Calculations on the vapor-phase conversion of WO(CH₃)₃Cl and Al(CH₃)₃ into WO(CH₃)₄ and Al(CH₃)₂Cl by exchange of ligands with PBE0-D3(BJ)//ωB97X-D3(BJ) (remark: not checked against measurements) yield a H(products) − H(reactants) at 298 K of -2.9 kJ mol⁻¹.
Calculations on the vapor-phase conversion of Ta(CH₃)₃Cl₂ and Ga(CH₃)₃ into Ta(CH₃)₄Cl and Ga(CH₃)₂Cl by exchange of ligands with ωB97M-V//ωB97X-D3(BJ) (remark: not checked against measurements) yield a H(products) − H(reactants) at 298 K of 42.6 kJ mol⁻¹, a ΔG_rxn (100 °C, 1 bar) of 35.4 kJ mol⁻¹, a ΔG_rxn (200 °C, 1 bar) of 33.0 kJ mol⁻¹, a ΔG_rxn (300 °C, 1 bar) of 30.4 kJ mol⁻¹ and a ΔG_rxn (400 °C, 1 bar) of 27.7 kJ mol⁻¹.
Calculations on gas-phase NH₃ activation by IrH(PF₃)₃ through oxidative addition to yield IrH₂(NH₂)(PF₃)₃ with PW6B95-D3(BJ)//ωB97X-D3(BJ) (remark: the same calculation in ωB97M-V missed its lab check on transition metals' reaction enthalpies; a species has a lower, rearranged form; strong spin-orbit coupling is left out; the path may end in a higher isomer of the product; a species is a high-lying triplet, not what would really form) yield a H(products) − H(reactants) at 298 K of 233.8 kJ mol⁻¹.
Calculations on the vapor-phase conversion of Pt(CH₂CHCH₂)₂ and SiCl(CH₃)₃ into Pt(CH₂CHCH₂)Cl and Si(CH₂CHCH₂)(CH₃)₃ by exchange of ligands with PBE0-D3(BJ)//ωB97X-D3(BJ) (remark: not checked against measurements) yield a H(products) − H(reactants) at 298 K of 88.6 kJ mol⁻¹.
With r2SCAN-D4//ωB97X-D3(BJ), we obtain for the gas-phase protolysis Rh(EtCp)(chd) + HCl → Rh(chd)Cl + EtCpH (EtCpH: 1-ethylcyclopentadiene, chd: 1,3-cyclohexadiene) (remark: the same calculation in ωB97M-V missed its lab check on transition metals' reaction enthalpies) a H(products) − H(reactants) at 298 K of 81.5 kJ mol⁻¹.
With r2SCAN-D4//ωB97X-D3(BJ), we obtain for Hf(CH₃O)₄ + CH₃ → Hf(CH₃O)₃(HCHO) + CH₄ (abstraction, gas phase) (remark: the same calculation in ωB97M-V missed its lab check on transition metals' reaction enthalpies) a H(products) − H(reactants) at 298 K of -47.0 kJ mol⁻¹.
With PBE0-D3(BJ)//ωB97X-D3(BJ), we obtain for the protonolysis reaction Ga(C₂H₅)₂F(g) + HF(g) → Ga(C₂H₅)F₂(g) + C₂H₆(g) a H(products) − H(reactants) at 298 K of -102.6 kJ mol⁻¹.
With PBE0-D3(BJ)//ωB97X-D3(BJ) (ωB97X-V for some structures), we obtain for the gas-phase protolysis WBr5 + HCOOH → W(HCOO)Br4 + HBr (remark: the same calculation in ωB97M-V missed its lab check on transition metals' reaction enthalpies; strong spin-orbit coupling is left out) a H(products) − H(reactants) at 298 K of -3.7 kJ mol⁻¹.
Calculations on the gas-phase ligand exchange Ta(CH3)3Cl2 + SiH3N(CH3)2 → Ta(N(CH3)2)(CH3)2Cl2 + SiH3CH3 with ωB97M-V//ωB97X-D3(BJ) (remark: not checked against measurements) yield a H(products) − H(reactants) at 298 K of -73.5 kJ mol⁻¹, a ΔG_rxn (100 °C, 1 bar) of -68.4 kJ mol⁻¹, a ΔG_rxn (200 °C, 1 bar) of -66.9 kJ mol⁻¹, a ΔG_rxn (300 °C, 1 bar) of -65.3 kJ mol⁻¹ and a ΔG_rxn (400 °C, 1 bar) of -63.6 kJ mol⁻¹.
With r2SCAN-D4//ωB97X-D3(BJ), we obtain for gas-phase AlH(CH₃)₂ + (CH₃)₃CNH₂ ⟶ AlH((CH₃)₃CNH)(CH₃) + CH₄ a H(products) − H(reactants) at 298 K of -102.6 kJ mol⁻¹.
Calculations on the vapor-phase conversion of CoCl₂ and Si₂H₆ into CoHCl and SiH₃SiH₂Cl by exchange of ligands with ωB97M-V//ωB97X-D3(BJ) (remark: not checked against measurements) yield a H(products) − H(reactants) at 298 K of 70.2 kJ mol⁻¹, a ΔG_rxn (100 °C, 1 bar) of 62.1 kJ mol⁻¹, a ΔG_rxn (200 °C, 1 bar) of 59.4 kJ mol⁻¹, a ΔG_rxn (300 °C, 1 bar) of 56.6 kJ mol⁻¹ and a ΔG_rxn (400 °C, 1 bar) of 53.7 kJ mol⁻¹.
With ωB97M-V//ωB97X-D3(BJ), we obtain for the gas-phase oxidative addition Ir(Me-amd)(CO)2 + CH3CH2I → Ir(Me-amd)(C2H5)I(CO)2 (Me-amd: N,N'-dimethylacetamidinate) (remark: this method missed its lab check on transition metals' reaction enthalpies; the path may end in a higher isomer of the product) a H(products) − H(reactants) at 298 K of -104.7 kJ mol⁻¹, a ΔG_rxn (100 °C, 1 bar) of -33.0 kJ mol⁻¹, a ΔG_rxn (200 °C, 1 bar) of -13.5 kJ mol⁻¹, a ΔG_rxn (300 °C, 1 bar) of 5.8 kJ mol⁻¹ and a ΔG_rxn (400 °C, 1 bar) of 25.0 kJ mol⁻¹.